Crystal  Symmetry  Case  Functional  Remark  Result
otherwise hydrogen-covered silicon (110) face  -  band of the bend of SiH bonded to three Si (4 modes per cell) at the reacting site before the step AsH3(g) → AsH2* + H* (at two bonded surface atoms (bare Si and bare Si)), 1.3 nm² cell  PBEsol  -  intensity-weighted band centre (harmonic) 590 1/cm
α-quartz silica  P3_221  fluorine interstitial paired with substitutional boron on the silicon site, charge -1, C1 symmetry, local vibrational mode: the highest of 4, mainly a stretch of O-B  RPBE at r2SCAN's lattice  its lab check passed, but had no case like this  harmonic vibrational frequency 1333 1/cm
gaseous SiHBr⁻  -  doublet, anion of: bromosilylene  ωB97X-D3(BJ)  -  harm. freq. (mode 1/3, ascending) 300 1/cm; harm. freq. (mode 2/3, ascending) 716 1/cm; harm. freq. (mode 3/3, ascending) 1940 1/cm
aminated monoclinic HfO2(001), with 3.8 bridging NH2 and 3.8 bridging OH per nm²  -  band of the bend of OH bonded to two Hf (the higher in wavenumber of 2 such; 4 modes per cell), 1.1 nm² cell  r2SCAN+rVV10  such values missed their lab check in r2SCAN+rVV10  intensity-weighted band centre (harmonic) 1215 1/cm; harmonic wavenumber with deuterium substituted for hydrogen 876 1/cm
diamond (carbon)  -  hydrogen interstitial paired with the hydrogen interstitial, charge 0, C3v symmetry, local vibrational mode: the 2nd highest of 3, shared by the defect's H and H  PBEsol at r2SCAN's lattice  -  harmonic vibrational frequency 3491 1/cm
gaseous BiOF  -  name: fluorooxobismuth  ωB97X-D3(BJ)  -  harm. freq. (mode 1/3, ascending) 220 1/cm; harm. freq. (mode 2/3, ascending) 559 1/cm; harm. freq. (mode 3/3, ascending) 860 1/cm
dimerized Ge(100) slab (2×1 reconstruction, one terminal H per dimer atom)  -  band of the Ge-H stretch of GeH bonded to three Ge (2 modes per cell) at the reacting site before the step Ge-H* + HfCl4 → Ge-HfCl3* + HCl, 1.3 nm² cell  r2SCAN+rVV10  -  intensity-weighted band centre (harmonic) 2056 1/cm; anharmonic frequency (Morse estimate) 1974 1/cm; harmonic wavenumber with deuterium substituted for hydrogen 1464 1/cm
gaseous SnFBr2⁺  -  singlet, cation of: dibromofluorotin  ωB97X-D3(BJ)  -  harm. freq. (mode 1/6, ascending) 71 1/cm; harm. freq. (mode 2/6, ascending) 109 1/cm; harm. freq. (mode 3/6, ascending) 140 1/cm; harm. freq. (mode 4/6, ascending) 277 1/cm; harm. freq. (mode 5/6, ascending) 366 1/cm; harm. freq. (mode 6/6, ascending) 711 1/cm
AlN(10-10) slab with a single H adsorbed on every top-layer N and a single NH2 on every top-layer Al  -  band of the symmetric N-H stretch of NH2 bonded to Al (one mode per cell) at the reacting site after the step N-H* + Hf(NEtMe)4 → N-Hf(NEtMe)3* + HNEtMe, 0.9 nm² cell  PBEsol  the product may have lower forms  harmonic frequency 3381 1/cm
gaseous MgH(OH)⁺  -  doublet, rearranged, cation of: hydrido(hydroxo)magnesium  ωB97X-D3(BJ)  -  harm. freq. (mode 1/6, ascending) 372 1/cm; harm. freq. (mode 2/6, ascending) 389 1/cm; harm. freq. (mode 3/6, ascending) 521 1/cm; harm. freq. (mode 4/6, ascending) 1663 1/cm; harm. freq. (mode 5/6, ascending) 3769 1/cm; harm. freq. (mode 6/6, ascending) 3843 1/cm
HfZrO4  Pc  C on O's site next to Mg on Hf's site, polar orthorhombic phase, Hf and Zr in alternate (001) planes, charge +2, at a 3-fold site of O, C1 symmetry, local vibrational mode: the 3rd highest of 3  r2SCAN  its lab check passed, but had no case like this; may lie within the host's longitudinal optical band  harmonic vibrational frequency 810 1/cm; ω_harm (¹²C → ¹³C at the defect's C) 805 1/cm
hydroxylated α-Al2O3(0001), with 15.3 bridging OH per nm²  -  band of the Al-O stretch of OH bonded to two Al (one mode per cell) at the reacting site after the step O-H* + MoF6 → O-MoF5* + HF, 1.4 nm² cell  rev-vdW-DF2  such values missed their lab check in r2SCAN+rVV10; the product may have lower forms; less sure, as it couples to atoms that were held  harmonic frequency 691 1/cm
wurtzite zinc oxide  -  missing oxygen atom paired with substitutional nitrogen on the oxygen site, charge -1, Cs symmetry, local vibrational mode: the 3rd highest of 3, mainly a stretch of Zn-N  RPBE at r2SCAN's lattice  its lab check passed, but had no case like this; may lie within the host's longitudinal optical band  harmonic vibrational frequency 602 1/cm
gaseous CF2I⁻  -  singlet, anion of: difluoroiodomethyl radical  ωB97X-D3(BJ)  -  harm. freq. (mode 1/6, ascending) 75 1/cm; harm. freq. (mode 2/6, ascending) 145 1/cm; harm. freq. (mode 3/6, ascending) 301 1/cm; harm. freq. (mode 4/6, ascending) 640 1/cm; harm. freq. (mode 5/6, ascending) 1025 1/cm; harm. freq. (mode 6/6, ascending) 1128 1/cm
cubic Y2O3  Ia-3  Ge on Y's site next to N on O's site, charge +4, C1 symmetry, local vibrational mode: the 3rd highest of 4 found about its light atoms  RPBE at r2SCAN's lattice  its lab check passed, but had no case like this  harmonic vibrational frequency 649 1/cm
beta-Si3N4  P63/m  Mg on Si's site, charge -1, Cs symmetry, local vibrational mode: the 2nd highest of 3, mostly of atoms other than the defect's Mg  RPBE at r2SCAN's lattice  -  harmonic vibrational frequency 1183 1/cm
wurtzite GaN  P63mc  Be on Ga's site next to interstitial H, charge 0, C3v symmetry, local vibrational mode: the 5th highest of 5, 2-fold degenerate, in a phonon gap  r2SCAN  its lab check passed, but had no case like this  harmonic vibrational frequency 433 1/cm; harmonic LVM frequency ω after D-for-H substitution at the defect 415 1/cm
clean Ru(0001)  -  band of the bend of CH bonded to two C and Ru (mixed with the bend of NH bonded to C and Ru; the 3rd highest in wavenumber of 7 such; one mode per cell) at the reacting site after the step aniline → NHPh* + H* (aniline dissociates at a bond to H), 1.0 nm² cell  r2SCAN+rVV10  such values missed their lab check in r2SCAN+rVV10; the product may have lower forms  harmonic frequency 1296 1/cm; harmonic wavenumber with deuterium substituted for hydrogen 1017 1/cm
gaseous CoF2⁻  -  triplet, anion of: cobalt difluoride  ωB97X-D3(BJ)  -  harm. freq. (mode 1/4, ascending) 158 1/cm; harm. freq. (mode 2/4, ascending) 162 1/cm; harm. freq. (mode 3/4, ascending) 477 1/cm; harm. freq. (mode 4/4, ascending) 607 1/cm
4H-silicon carbide  -  carbon self-interstitial paired with substitutional scandium on the silicon site, 4H polytype, charge -1, Cs symmetry, local vibrational mode: the highest of 3, mainly a stretch of C-C  HSE06 at r2SCAN's lattice  -  harmonic vibrational frequency 1539 1/cm
gaseous ReOCl2⁺  -  triplet, cation of: dichlorooxorhenium  ωB97X-D3(BJ)  a ground state's spin is unsure  harm. freq. (mode 1/6, ascending) 85 1/cm; harm. freq. (mode 2/6, ascending) 118 1/cm; harm. freq. (mode 3/6, ascending) 202 1/cm; harm. freq. (mode 4/6, ascending) 478 1/cm; harm. freq. (mode 5/6, ascending) 496 1/cm; harm. freq. (mode 6/6, ascending) 1147 1/cm
gaseous TiOCl2  -  name: dichlorooxotitanium  ωB97X-D3(BJ)  -  harm. freq. (mode 1/6, ascending) 58 1/cm; harm. freq. (mode 2/6, ascending) 117 1/cm; harm. freq. (mode 3/6, ascending) 224 1/cm; harm. freq. (mode 4/6, ascending) 402 1/cm; harm. freq. (mode 5/6, ascending) 535 1/cm; harm. freq. (mode 6/6, ascending) 1140 1/cm
gaseous SbCl2⁺  -  singlet, cation of: antimony dichloride  ωB97X-D3(BJ)  -  harm. freq. (mode 1/3, ascending) 152 1/cm; harm. freq. (mode 2/3, ascending) 449 1/cm; harm. freq. (mode 3/3, ascending) 461 1/cm
zinc-blende SiGe  F-43m  N on Si's site, an ordered alloy, charge +1, Td symmetry, local vibrational mode: the only one, 3-fold degenerate  r2SCAN  -  harmonic vibrational frequency 424 1/cm; vibrational wavenumber in the harmonic approximation using a cell with 64 sites and a single k point 421 1/cm
2H-molybdenum disulphide  P6_3/mmc  hydrogen interstitial paired with substitutional oxygen on the sulfur site, 2H polytype, at the measured lattice, charge +1, C3v symmetry, local vibrational mode: the highest of 3, mainly a stretch of O-H  r2SCAN  -  harmonic vibrational frequency 3611 1/cm; harmonic LVM frequency ω after D-for-H substitution at the defect 2630 1/cm; ¹⁸O-labelled mode wavenumber in the harmonic approximation (label replacing the ¹⁶O of the defect) 3599 1/cm
gaseous TiOF2⁺  -  doublet, cation of: difluorooxotitanium  ωB97X-D3(BJ)  -  harm. freq. (mode 1/6, ascending) 118 1/cm; harm. freq. (mode 2/6, ascending) 193 1/cm; harm. freq. (mode 3/6, ascending) 198 1/cm; harm. freq. (mode 4/6, ascending) 796 1/cm; harm. freq. (mode 5/6, ascending) 872 1/cm; harm. freq. (mode 6/6, ascending) 909 1/cm
hafnon (hafnium silicate)  -  hydrogen interstitial paired with a silicon-on-hafnium antisite defect, charge -1, C1 symmetry, local vibrational mode: the 2nd highest of 4, a bend or wag of H across its bond to Si, in a phonon gap  RPBE at r2SCAN's lattice  its lab check passed, but had no case like this  harmonic vibrational frequency 826 1/cm
gaseous ZnFI⁻  -  doublet, anion of: fluoroiodozinc  ωB97X-D3(BJ)  -  harm. freq. (mode 1/3, ascending) 99 1/cm; harm. freq. (mode 2/3, ascending) 178 1/cm; harm. freq. (mode 3/3, ascending) 492 1/cm